Calculated properties

ωB97M-V//r2SCAN+rVV10 predicts that the reaction Sn* + TaF5(g) → [1 Ta in Sn's place, with 1 F adsorbed]* + SnF4(g) at a top Sn atom (originally bonded to 5 O) on bare r-SnO2(110) (r = rutile) (A = 1.29 nm² per surface cell) (remark: not checked against measurements; sensitive to the slab's thickness) has a ΔE of the conversion reaction of 0.94 eV.
r2SCAN+rVV10 predicts that the reaction Ca* + MoF6(g) → [1 Mo in Ca's place, with 4 F adsorbed]* + CaF2(g) at a top Ca atom (originally bonded to 5 O) on bare CaO(100) (1.37 nm² cell) (remark: not checked against measurements) has a ΔE of the conversion reaction of -4.39 eV.
r2SCAN+rVV10 predicts that the reaction Ti* + SnCl4(g) → [1 Sn in Ti's place]* + TiCl4(g) at a top Ti atom (originally bonded to 5 O) on bare anatase TiO2(101) (1.55 nm² cell) (remark: not checked against measurements) has a ΔE of the conversion reaction of 1.57 eV.
HSE06-D3(BJ)//r2SCAN+rVV10 gives the reaction Sc* + BCl3(g) → [1 B in Sc's place]* + ScCl3(g) at a top Sc atom (originally bonded to 5 O) on Sc2O3 (bixbyite), (111) surface, no adsorbates (A = 1.67 nm² per surface cell) (remark: not checked against measurements) a ΔE of the conversion reaction of 1.53 eV.